According to DFT (PBEsol), a Bi<sub>Hf</sub> center in Hf<sub>2</sub>PbSrO<sub>6</sub> (space group Amm2, orthorhombic) (1 in every 6 substituted) (remark: doubtful) has a net spin moment of the cell of 0.500 μB and a largest spin moment on one atom of 0.077 μB.

At the AM05 level, an I<sub>Se</sub> center (next to 3 Cr and 1 Cu) in AlCr<sub>4</sub>CuSe<sub>8</sub> (space group F-43m, cubic) (dopant: I, 12.5%) shows a net spin moment of the cell of 12.97 μB and a largest spin moment on one atom of 3.408 μB.

According to r2SCAN meta-GGA, a N<sub>O</sub> center in ZrCaTeO<sub>6</sub> (space group P312, trigonal) (1 in every 18 substituted) has a net spin moment of the cell of 1 μB and a largest spin moment on one atom of 0.720 μB.

According to DFT-LDA, a Cd<sub>Li</sub> center in ordered K<sub>2.5</sub>Li<sub>0.5</sub>Sb (space group R-3m, rhombohedral) (1 in every 4 substituted) (remark: doubtful) has a net spin moment of the cell of 0.000 μB and a largest spin moment on one atom of 0.000 μB.